AuSn4Sb3 [Pmn21], (010) surface, 8.0 Å film; HSE06; ionization potential: 4.8 eV
InGa3Al4Se8 [P3m1, no. 156], neutral Ga_{Se} (site 5 of 8), vs. pure elements, 48 atoms/cell; r2SCAN+D4; formation energy: 3.2 eV
MgRh2Zn3(0 1 0) slab [P21/m, no. 11], slab thickness = 8.1 Å; PBEsol+DMFT; largest lasting moment of a d shell in the paramagnet: 0.065 μB; largest instantaneous moment of a d shell: 1.021 μB; mass enhancement of the quasiparticles: 1.087
Nb2Te [P4/nmm, no. 129], neutral v_{Nb} (13-fold site), supercell size: 24 atoms, chemical potential limit: Te-rich; r2SCAN+D3(BJ)-ATM; formation energy: 1.3 eV